Calculated properties

When gaseous Pd(PMe3)4 is calculated with PBE0-D3(BJ), the Pd-P distance (centre to ligand) is 2.307 Å, the intrinsic atomic orbital charge on the central Pd is 0.05 e and the Bader charge on the central Pd is -0.35 e.